Calculated properties

tetragonal Al4Ga2PdY [P4/mmm] by DFT-r2SCAN -> density of states within about 0.4 eV of the Fermi level 0.197 states/eV per atom